Calculated properties

A gallium-on-silicon substitution in quartz (SiO2) (No. 154) (spin state with total moment 1 μB for defect charge 0 and 0 μB for defect charge -1) was studied in HISS (remark: such values missed their lab check), where its vertical PL energy, conduction band electron captured by the defect at q = 0 equals 5.10 eV, its E_opt (vertical), electron photoionization to the conduction band from charge -1 equals 8.37 eV, its vertical emission energy for radiative hole capture at charge state -1 equals 0.61 eV and its vertical photoionization energy for hole emission from charge state 0 equals 3.87 eV.

the C11b MoSi2(110) / CsCl-type IrAl(110) junction (listed from the bottom up, matched at 8:11 surface cells, strained by up to 2%, each crystal's close-packed rows turned from the last one's by 13°) was studied in r2SCAN + Landauer transport (remark: this method missed its lab check on sharp joins of pure metals; an idealized interface; sensitive to the cell, as the crystal has few channels), where its ASR (area-specific resistance) equals 23.6 fΩ m², its average electron reflection probability R from the lower MoSi2 side equals 69.1 %, its ⟨R⟩ from the top IrAl side equals 89.5 % and its conductance per area from the Landauer formula equals 0.03358 ×10¹⁵ S/m².

CH2CHCH2 overlayer on Pt(111) (periodic surface cell of 1.29 square nanometres) was studied in optB88-vdW//rev-vdW-DF2, where its mean energy of formation per adsorbate from CH4(g) and H2(g) at 5.4 per nm² equals 2.48 eV and its mean energy of formation per adsorbate from CH4(g) and H2(g) at 6.2 per nm² equals 2.77 eV.

Within r2SCAN+rVV10, polar orthorhombic (Pca21) ZrO2 with Nb on 12.5% of the cation sites and N on 6.25% of the anion sites (stress-free, one quasi-random Zr28Nb4O60N4 cell, single domain, axis 1 the long one and 3 along the polarization as counted from fluorite) (remark: not checked against measurements) is found to have an elastic stiffness C44 of 86 GPa, an elastic stiffness C55 of 88 GPa and an elastic stiffness C66 of 123 GPa.

Within ωB97X-D3(BJ), an intermediate in the insertion reaction ZrCl4 + SiF2 → Zr(SiClF2)Cl3 in the gas phase (2S+1 = 1, both reactant-side and product-side bonds present) is found to have a r_Zr–Cl (bond cleaved in the reaction) of 2.64 Å, a Zr–Cl Mayer BO (bond cleaved in the reaction) of 0.48, a Zr-Si internuclear distance for the bond formed in going from reactants to products of 3.02 Å, a Zr–Si Mayer BO (bond made in the reaction) of 0.05, a Si-Cl internuclear distance for the bond formed in going from reactants to products of 2.28 Å and a Si–Cl Mayer BO (bond made in the reaction) of 0.76.

gaseous Ti(OMe)2⁻ (doublet, anion of: dimethoxotitanium) was studied in PBE0-D3(BJ)//ωB97X-D3(BJ), where its ΔE_elec (quartet − doublet) equals 0.40 eV.

Within rev-vdW-DF2, the step with initial state cyclo[C(CH(CH3)2)CH2CH2C(CH3)CHCH]* and final state cyclo[C(CH(CH3)2)CHCH2C(CH3)CHCH]* + H* on Ru (10-11) (remark: this method missed its lab check; the top lies below the separated reactants or products) is found to have an intrinsic activation energy of the surface step, from the adsorbed reactant of -0.02 eV and a TS energy vs. gas-phase reactant of -2.95 eV.

orthorhombic RhSi (No. 62) (single-crystalline, specularity parameter p = 0, average over crystal orientations) was studied in PBEsol + a Boltzmann size-effect model (remark: not checked against measurements; its bulk resistivity comes from a calculation that missed its lab check), where its ρ_film (5 nm, 295 K) equals 186 μΩ-cm, its ρ_film (10 nm, 295 K) equals 152 μΩ-cm, its ρ_film (20 nm, 295 K) equals 136 μΩ-cm and its ρ_film (50 nm, 295 K) equals 126 μΩ-cm.